Compound	Case	Method	Remark	Vertical level above valence band of β-Ga2O3 (charge +1 to +2) [eV]	Reorganization energy in the final charge state, q = +1 → +2 [eV]	ΔQ (+2/+1) [amu^½ Å]
near-interfacial V_O center in the Al2O3 (amorphous)/β-Ga2O3(-201) stack	6.0 Å into the β-Ga2O3 from interface 2, at a site bonded to 4 Ga	hybrid DFT (HSE06)	one site in one model; a metastable level; this method missed its lab check	2.95	1.13	3.0